formula	case	theory	remark	result
Pca2₁ HfO2	(111)-oriented film under +1% epitaxial (biaxial) strain, coherent switching by the shift-across (SA) path through Pbcm	GGA-PBEsol	not checked against measurements	activation barrier for ferroelectric switching 179.5 meV per formula unit; spontaneous polarization Ps (half the switched charge along c) 69.0 μC cm⁻²
a-InGaZnO (In:Ga:Zn = 3:1:2)	In atom (neighbours O at 2.04, 2.10, 2.12 and 2.23 Å; H at 1.77 Å; nearest metal Zn at 2.99 Å; 1.77 Å from the defect) at an O vacancy holding one H (charge +1; as H on metal; the missing O was bonded to 4 In; nearest metals In at 2.0 Å, In at 2.3 Å, In at 2.4 Å, In at 2.4 Å and In at 3.4 Å)	r²SCAN	such values missed their lab check, which had only other elements; a learned potential made the glass; the structure isn't a minimum in HSE06; includes a lasting rearrangement of the glass	C_Q(¹¹⁵In) -253 MHz; ηQ 0.71
NH2NH* on Ru(0001)	-	optB88-vdW//rev-vdW-DF2	the same calculation in rev-vdW-DF2 missed its lab check	reaction energy of formation from gaseous NH3 and gaseous H2 0.08 eV
polar Pca2₁ phase of ZrO2 with 3.12 cat.% Sr and compensating vacancies on 1.56% of O sites	(111) thin film, in-plane biaxial strain +2%, one Zr31SrO63 quasirandom supercell, homogeneous ferroelectric switching along the polar/spacer layer-exchange path	r2SCAN+rVV10	-	average anion displacement relative to the cations 0.494 Å; mean effective charge of an anion over its switching displacement -1.97 e
sapphire (aluminum(III) oxide)	(F_O–v_O) defect complex, lowest-energy configuration for each charge state	r²SCAN	the supercell may bias an open shell's anisotropy; not checked against measurements	P_min (q = 0), lowest principal value of the elastic dipole tensor Pij (P > 0 for expansion) -1.4 eV; second-largest principal component of the elastic dipole tensor for charge state 0 (positive if the defect expands the lattice) 3.4 eV; largest principal value of the elastic dipole tensor in charge state 0 (positive for lattice expansion) 16.2 eV
gas-phase dissociative electron attachment e⁻ + AsCl2(OEt) → AsCl2 + OEt⁻	-	ωB97M-V//ωB97X-D3(BJ)	not checked against measurements	thermochemical onset at 0 K 1.58 eV
indium gallium oxide (amorphous, 1 In per 2 Ga)	Ga atom (neighbours O at 1.87, 1.88 and 1.92 Å; H at 1.54 Å; nearest metal In at 2.93 Å; 1.54 Å from the defect) at an O vacancy holding two H (charge 0; as two H on metals; the missing O was bonded to 1 In and 2 Ga; nearest metals Ga at 1.9 Å, In at 2.4 Å, In at 3.1 Å, Ga at 3.3 Å and Ga at 3.4 Å)	HSE06 ΔSCF on r2SCAN geometries	not checked against measurements; a learned potential made the glass; includes a lasting rearrangement of the glass	EB(Ga 2p) − ⟨EB(Ga 2p, defect-free film)⟩ -0.38 eV
dissociative electron attachment to gas-phase CHF3 yielding H⁻ and CF3	-	ωB97M-V//ωB97X-D3(BJ)	not checked against measurements	thermochemical onset at 0 K 3.77 eV